DFT results

substitutional Zr impurity at a lattice site 1.4 Å beneath the (100) surface of Mo; rev-vdW-DF2; height h of Zr above the top atoms of the bare surface -1.29 Å; off-site displacement of Zr 0.15 Å; closest zirconium–molybdenum contact distance 2.74 Å; Bader effective charge of Zr 1.01 e; Δr_max (host atoms) 0.42 Å